lead tin oxide PbSnO₂, sheet by PBE -> ionisation energy 4.58 eV
copper rhenium bromide Cu₂ReBr₆, sheet by HSE06 -> ionisation energy 6.74 eV